baddeleyite-type hafnium oxide, F$_{\mathrm{O}}$-Sc$_{\mathrm{Hf}}$ pair, charge -1, spin 1/2, on the O site with 3 Hf at a mean 2.08 Å, about C1 symmetry, nucleus: Hf with 7 O at 2.04 to 2.26 Å, 5.67 Å from the atom with the most spin by HSE06 (remark: hardly checked against measurements for such a metal; the orbital term is left out, and may be large; the isotropic part lacks core polarization) → principal ¹⁷⁷Hf hyperfine value (smallest in size) 17.0 MHz, principal ¹⁷⁷Hf hyperfine value (middle in size) 18.0 MHz, principal ¹⁷⁷Hf hyperfine value (largest in size) 18.5 MHz
HZO [Pc], Al$_{\mathrm{Zr}}$-Ta$_{\mathrm{Hf}}$ pair, polar orthorhombic phase, Hf and Zr in alternate (001) planes, charge -1, spin 1/2, about C1 symmetry, nucleus: Hf with 7 O at 2.04 to 2.25 Å, 3.49 Å from the atom with the most spin by HSE06 (remark: hardly checked against measurements for such a metal; the isotropic part lacks core polarization) → principal ¹⁷⁷Hf hyperfine value (smallest in size) 16.9 MHz, principal ¹⁷⁷Hf hyperfine value (middle in size) 17.6 MHz, principal ¹⁷⁷Hf hyperfine value (largest in size) 18.6 MHz
HfSiO4 [I41/amd], Y on Hf's site next to interstitial H, charge +1, spin 1/2, about C1 symmetry, nucleus: Hf with 8 O at 2.05 to 2.30 Å, 2.18 Å from the atom with the most spin by HSE06 (remark: the isotropic part lacks core polarization) → principal ¹⁷⁷Hf hyperfine value (smallest in size) -16.2 MHz, principal ¹⁷⁷Hf hyperfine value (middle in size) -16.9 MHz, principal ¹⁷⁷Hf hyperfine value (largest in size) -18.7 MHz